Simulation summary

compound & space group & system & functional & remark & result & experiment \\
\hline
CoCu$_{2}$ & - & film, in (0001) orientation,, about 13 Å thick ({111} on the underlying cubic axes), with Au for the outermost Cu & GGA-PBE & - & N(E) within ~0.2 eV of E$_{F}$ 0.953 states/eV per atom; near-E$_{F}$ spin polarization -68.90 %; largest single-site spin moment (m$_{max}$) 1.797 μ_B & - \\
zinc-blende HgSe & F-43m & (110) surface, 8.9 Å film & GGA-PBE & - & VBM depth below vacuum 5.36 eV & HgSe (F-43m): ionisation energy = 5.8 eV (photoelectric threshold) \\
InAl$_{3}$O$_{6}$ & Cm & - & SevenNet-0 (machine-learned potential) & - & θ$_{D}$ from elastic constants 584.2 K & - \\
HfZrN$_{2}$ & Pm & neutral hafnium monovacancy (V$_{\mathrm{Hf}}$) (site 3 of 3), 24-atom cell & SCAN & - & N(E) within ~0.4 eV of E$_{F}$ 0.252 states/eV per atom & - \\
Li$_{2}$MnN$_{2}$ & P$\bar{3}$m1 & carbon substitutional on nitrogen (C$_{\mathrm{N}}$), 6.25% C & GGA-PBEsol & - & total magnetization of the cell 23 μ_B; largest single-site spin moment (m$_{max}$) 2.458 μ_B & - \\
Al2AsN & Cm & (010) surface, 7.1 Å film & GGA-PBEsol & - & VBM depth below vacuum 4.47 eV & - \\
GaAl$_{3}$N$_{4}$ & Pmc2$_{1}$ & neutral hydrogen interstitial defect (H$_{\mathrm{i}}$), 32-atom cell, from the pure elements & PET-OMat-S (machine-learned potential) & - & E$_{form}$ 2.18 eV & - \\
Al & Fm-3m & (111) surface, 11.7 Å film & GGA-PBEsol & - & surface energy γ 0.97 J/m2 & Al (fcc, Fm-3m): mean surface energy = 1.14 J/m² \\
Ga$_{3}$PAsSb & Cm & - & GGA-PBEsol & - & formation enthalpy -0.25 eV per atom & - \\
2H-carborundum & P6$_{3}$mc & neutral lithium interstitial defect (Li$_{\mathrm{i}}$), 36-atom cell & HSEsol & doubtful & total magnetization of the cell 0.248 μ_B; largest single-site spin moment (m$_{max}$) 0.004 μ_B & - \\
AgF2 & P21/c & sheet, 1 layer & PBE+D4 & - & N(E) within ~0.2 eV of E$_{F}$ 0.816 states/eV per atom & - \\
CaAgZn & C2/m & (001)-oriented surface, 5.3 Å film & GGA-PBEsol & - & calculated bandgap energy 0.00 eV & - \\
EuCo$_{2}$Al$_{9}$ & P6/mmm & neutral cobalt monovacancy (V$_{\mathrm{Co}}$), 24-atom cell & GGA-PBE & - & total magnetization of the cell 14.06 μ_B; largest single-site spin moment (m$_{max}$) 6.587 μ_B & - \\
germanium(IV) selenide (GeSe$_{2}$) & Fdd2 & (010)-oriented surface, 9.8 Å film & GGA-PBEsol & - & VBM depth below vacuum 5.73 eV & - \\
ScAlN$_{2}$ & P3m1 & - & GGA-PBE & - & D$_{calc}$ 3.310 g/cc; average distance from each atom to its closest neighbor 1.969 Å; a 3.316 Å; c 15.80 Å; mean separation ⟨d⟩ between scandium and its 4 closest neighbors 2.066 Å & - \\
WMo$_{6}$ & R$\bar{3}$ & (11$\bar{2}$0)-oriented surface, 17.6 Å film & GGA-PBE & - & WF 3.88 eV & - \\
MgZnBr$_{4}$ & C2/m & - & HSE06@PBE & - & calculated minimum direct band gap 4.595 eV & - \\
Li3Cl2I & I4/mmm & (100) surface, 5.8 Å film & LAK & doubtful: it includes the strain energy of another functional's geometry & surface energy γ 0.29 J/m2 & - \\
α-moly disilicide & - & - & LDA & - & N(E) within ~0.2 eV of E$_{F}$ 0.083 states/eV per atom & - \\
Ga$_{2}$Al$_{3}$ & C2/m & zinc substitutional on gallium (Zn$_{\mathrm{Ga}}$), 1 in 16 & GGA-PBE & - & a 9.668 Å; length of lattice vector b 2.892 Å; c 7.060 Å; mean distance between the dopant and its 12 nearest neighbours 2.881 Å; change in cell volume per atom -0.428 % & - \\
vanadium(IV) sulfide (VS$_{2}$) & P$\bar{3}$m1 & ultrathin sheet, 1 layer & r²SCAN+rVV10 & - & cleaving energy 0.40 J/m2 & - \\
cubic boron monoarsenide & - & - & GGA-PBEsol & - & calculated maximum bandgap in the neighbourhood of the Fermi energy 1.084 eV; calculated HOMO-LUMO energy gap ΔE$_{HL}$ 1.084 eV & band gap = 1.8 eV (approximate value) \\
AgNO2 & Imm2 & sheet, 2 layers & r²SCAN+D3(BJ) & - & cleaving energy 0.55 J/m2 & - \\
InGa$_{2}$PAs$_{2}$ & P3m1 & (11$\bar{2}$0)-oriented surface, 10.3 Å film & PBE0 & - & calculated bandgap energy 2.20 eV & - \\